At the r²SCAN+U level, triclinic Ti<sub>3</sub>Mn<sub>5</sub>Ca<sub>3</sub>Sr<sub>5</sub>O<sub>24</sub> (#1) shows a Bader volume averaged over Sr sites of 14.7 Å3, a Bader volume averaged over Ca sites of 11.5 Å3, a Bader volume averaged over Mn sites of 6.6 Å3, a Bader volume averaged over Ti sites of 6.6 Å3 and a Bader volume averaged over O sites of 11.8 Å3.